Computed values

Formula  Space group  Case  Theory  Result
LuScInF7  Amm2  -  r²SCAN  lowest q = 0 optical phonon frequency ν_opt (minus sign if imaginary) -59.02 cm^-1; orientationally averaged electronic relative permittivity εr,∞ 2.714; zero-frequency electronic refractive index (directional average) 1.647
Ba₂NiAuAs₂  P-6m2  -  r²SCAN  ρab (phonon-limited, 300 K) 20.30 micro-ohm cm; electron-phonon coupling constant λ 0.247; mean free path le of conduction electrons at 300 K 12.25 nm
Ti5HfSb2  P-4m2  -  PET-OMat-S (machine-learned potential)  single-crystal elastic constant C44 12.11 GPa; Hill-averaged Poisson ratio 0.385; longitudinal wave speed cL in a polycrystal 4.362 km s⁻¹; transverse wave speed cT in a polycrystalline solid 1.888 km s⁻¹; Debye temperature derived from elastic moduli 240.3 K
ScGe  P21/m  -  PBEsol  near-Fermi-level density of states (DOS, window half-width ≈ 0.4 eV) 0.511 states/eV per atom
ordered PtSe₁.₅S₀.₅  P2/m  -  optB88-vdW  near-Fermi-level density of states (DOS, window half-width ≈ 0.4 eV) 0.209 states/eV per atom
Ga₄PAsSb₂  R3m  -  SevenNet-l3i5 (machine-learned potential)  B0 52 GPa
ordered Zr₀.₇₅Ti₀.₂₅Se₂  Cm  -  PBEsol  B0 68 GPa
YPt₂Al₃  P6/mmm  -  HSE06  formation energy -1.16 eV atom⁻¹
W3Mo5  P4mm  -  PBEsol  isotropic shear modulus μ (Hill approximation) 133.7 GPa; isotropic Young's modulus in the Voigt–Reuss–Hill (VRH) scheme 348.7 GPa; single-crystal elastic constant C11 508.7 GPa; single-crystal elastic constant C12 192.4 GPa; single-crystal elastic constant C13 189.9 GPa; single-crystal elastic constant C33 509.8 GPa
Pd2AgZn  P4/mmm  -  HSE03  computed bandgap 0.00 eV
BaAuSn  P63/mmc  +0.75% biaxial strain in the (11-20) plane  r²SCAN  lowest q = 0 optical phonon frequency ν_opt (minus sign if imaginary) 37.19 cm^-1
Ga2AlP3  I-4m2  at 1.5 GPa  r²SCAN  ΔV/V0 -1.614 %